Computed values

We ran HSE on a freestanding sheet of ScSb3Se2Te4 and found that its theoretical energy band gap is 1.2 eV.
Measurements on unstrained Mo6PbS8 (Chevrel, R-3) find a density of 6.18 g/cm³. Measurements on unstrained Mo6PbS8 (R-3) find a = 9.2, c = 11.43 Å. We ran GGA-PBEsol on Mo6PbS8 Chevrel phase (biaxially strained by +1.5% in the (0001) plane) and found that its lattice parameter along the a axis is 9.223 Å, its lattice parameter c is 11.37 Å, its mass per unit volume is 6.182 g/cm^3, its average nearest-neighbor distance ⟨d_NN⟩ is 2.424 Å, its minimum first-shell distance around Mo is 2.374 Å and its d_max from Mo to its first coordination shell is 2.734 Å.